Formula & System & Functional & Remark & Result \\
\hline
tetragonal rutile SnO$_2$ & S-for-O substitution, net spin 0 μB at charge +2 and 1 μB at charge +1, in a metastable form at charge +2 & r²SCAN & one charge is never the lowest (negative U); one vibration describes it poorly; such values missed their lab check & ħΩ (charge +2, +2/+1 configuration coordinate) 55 meV; ħΩ (charge +1, +2/+1 configuration coordinate) 27 meV \\
rutile GeO$_2$ & Fe-for-Ge substitution, net spin 3 μB at charge +1 and 2 μB at charge 0 & r²SCAN & one charge would lose its carrier to a band; such values missed their lab check & ħΩ (charge +1, +1/0 configuration coordinate) 50 meV; relaxation energy in charge state 0, from the equilibrium geometry of charge state +1 0.61 eV; Huang–Rhys factor S for relaxation in charge state 0 from the geometry of charge state +1 8.9; ħΩ (charge 0, +1/0 configuration coordinate) 53 meV; emission FWHM at 0 K for electron capture in charge state +1 0.50 eV \\